Ca2Pd4Sn3Sb (calcium palladium tin antimonide) (space group P-4m2, No. 115) | r²SCAN | energy of formation -0.69 eV/atom
AcPu2N4 (actinium plutonium nitride) (space group Fd-3m, No. 227) | r²SCAN | energy of formation -1.39 eV/atom
Er3CoSi3 (space group C2/m) | r²SCAN | energy of formation -0.83 eV/atom
Na2NiBr4 (space group Cmmm) | r2SCAN+U+rVV10 | energy of formation -1.27 eV/atom
RbNaSO4 (space group P31c) | r²SCAN | energy of formation -1.98 eV/atom
Ba6P2BrCl3 (space group C2/m) | r2SCAN+rVV10 | energy of formation -2.02 eV/atom
ordered Mg0.25Hg0.75Br2 (space group R-3m, No. 166) | r2SCAN+rVV10 | energy of formation -0.81 eV/atom
RbRa2Fe2F9 (space group P1) | r2SCAN+U | energy of formation -3.29 eV/atom
C10H12O4 (space group P-1, No. 2) | r2SCAN+rVV10 | energy of formation -0.31 eV/atom
Sr3Cr2O6 (strontium chromium oxide) (space group I4/mmm, No. 139) | r2SCAN+U | energy of formation -2.76 eV/atom
AsF3Hg2 (space group P-1, No. 2) | r2SCAN+rVV10 | energy of formation -1.45 eV/atom
Ag4PbCl6 (silver lead chloride) (space group Cm, No. 8) | r2SCAN+rVV10 | energy of formation -0.82 eV/atom
Rb2MgNiF6 (rubidium magnesium nickel fluoride) (space group P4/mmm, No. 123) | r2SCAN+U | energy of formation -3.10 eV/atom
Ca-Pt-Ga compound Ca5Pt2Ga (space group I4/mcm, No. 140) | r²SCAN | energy of formation -0.76 eV/atom
Ta-Nb-Sn compound Ta4NbSn2 (space group R-3m, No. 166) | r²SCAN | energy of formation -0.03 eV/atom
ordered PbTe0.8S0.2 (space group R-3m, No. 166) | r2SCAN+rVV10 | energy of formation -0.51 eV/atom
LiSn2IBr4 (space group C2/m) | r2SCAN+rVV10 | energy of formation -0.98 eV/atom
Pu2I5 (plutonium iodide) (space group C2/c, No. 15) | r2SCAN+U | energy of formation -1.48 eV/atom
Ta-Fe-Co compound TaFe4Co (space group F-43m, No. 216) | r²SCAN | energy of formation 0.04 eV/atom
CaO48P12SrZr8 (space group P-1, No. 2) | r²SCAN | energy of formation -3.02 eV/atom
Nb-Ni-Bi compound Nb4NiBi2 (space group I4/mcm, No. 140) | r²SCAN | energy of formation -0.08 eV/atom
Sr2RhAuC (strontium rhodium gold carbide) (space group P4/mmm, No. 123) | r²SCAN | energy of formation -0.39 eV/atom
RaSrAl4O8 (space group Imm2) | r²SCAN | energy of formation -3.32 eV/atom
Na2PaUSe4 (sodium protactinium uranium selenide) (space group P2/m, No. 10) | r2SCAN+rVV10 | energy of formation -1.53 eV/atom
Sr-Mg-Au compound Sr2MgAu (space group Amm2, No. 38) | r²SCAN | energy of formation -0.42 eV/atom
As2Fe12Ge3 (space group R32, No. 155) | r²SCAN | energy of formation 0.01 eV/atom
Mn2NiGe (space group F-43m) | r²SCAN | energy of formation -0.19 eV/atom
SrMgSi2 (strontium magnesium silicide) (space group Pnma, No. 62) | r²SCAN | energy of formation -0.38 eV/atom
FSSb (space group Pnma, No. 62) | r2SCAN+rVV10 | energy of formation -1.22 eV/atom
Ba5P2OSe (space group Cmc21) | r2SCAN+rVV10 | energy of formation -1.83 eV/atom
Mn-Fe-Ga compound MnFeGa (space group Pnma, No. 62) | r²SCAN | energy of formation -0.16 eV/atom
Na2CaCeSe4 (space group P2/m) | r2SCAN+rVV10 | energy of formation -1.82 eV/atom